Br2Li4SrTe2 in P4/mmm, #123; HSE06@PBE; computed band gap 3.05 eV